First-principles data

Compound  Space group  System  Method  Remark  Isotropic ¹⁷O HFCC [MHz]  ¹⁷O dipolar hyperfine coupling T (A∥ = a_iso + 2T) [MHz]  ¹⁷O NQCC [MHz]  EFG asymmetry (Vxx − Vyy)/Vzz  N↑ − N↓ in the atom's Voronoi cell [electrons]  Local s-channel spin population (PAW-sphere projection) [electrons]
orthorhombic HfO₂  Pca2₁, No. 29  C-on-O substitution (C(O)), charge +1, spin 1/2, on the O site with 4 Hf at a mean 2.18 Å, about C1 symmetry, nucleus: O with 4 Hf at 2.14 to 2.22 Å, 2.78 Å from the atom with the most spin  HSE06  the electron may be partly the host's own  -8.04  -2.84  -1.23  0.70  0.018  0.001